{"formula": "coherent Rh(111)/Ru(0001) interface doped with O", "case": "minimum-energy site, one solute / 0.75 nm², 1:1 surface supercell match, θ = 0°, Ru strains -0.6% and -0.6%", "xc": "r2SCAN", "remark": "an idealized interface, with no sites tried inside the Ru", "distance from the O solute to the nearest Rh atom [angstrom]": 1.91, "Bader charge on the O solute atom [e]": -0.88, "site volume of the O solute from Voronoi tessellation [Å3]": 10.3}